Task: estimate the HSE06 result for an O vacancy holding one H in amorphous In-Zn oxide (In:Zn = 1:1) (mean over sites, Fermi level at the conduction band minimum, against ½O2 and ½H2) (remark: a learned potential made the glass; not checked against measurements; some of its traps are shallow in r2SCAN, and may ionise in a larger cell).
Answer: E_form, charge state -1 4.66 eV

Task: estimate the RPBE ΔSCF on r2SCAN+rVV10 geometries result for an O atom (bonded to Mo) of intact adsorbed MoO2Cl2 on Ru(0001), with a quarter layer of O in hcp hollows (2×2) (coverage 0.99 per nm²) (remark: its lab check passed, but had no case like this; at best metastable, as a reacted form is lower).
Answer: binding energy E_b of the oxygen 1s level with respect to the Fermi energy after calibration to one experimental line 529.81 eV